Nb2WMoTe8 (Pmm2) by rev-vdW-DF2 => ΔEf -0.3 eV/atom
trigonal GeBi2In2Te7 (P-3m1) by LAK (remark: doubtful: it includes the strain energy of another functional's geometry) => ΔEf -0.2 eV/atom
orthorhombic EuIn2Al2 (Imm2) by SevenNet-l3i5 (machine-learned potential) => ΔEf -0.2 eV/atom
trigonal Hf4S2Se3Te3 (P3m1) by rVV10 => ΔEf -1.0 eV/atom